formula	case	theory	remark	reverse activation barrier from the separately adsorbed products [eV]
the reaction BH3* + F* → BH2* + HF* on Mo(110) precovered with 10.7 F per nm²	1.12 nm² cell	r²SCAN+rVV10//rev-vdW-DF2	the same calculation in rev-vdW-DF2 missed its lab check on clean surfaces' barriers; the layer rearranges into a higher form than its reference, and a lower one may exist; an adsorbed state may be short-lived; the layer has a lower arrangement that the search missed	0.84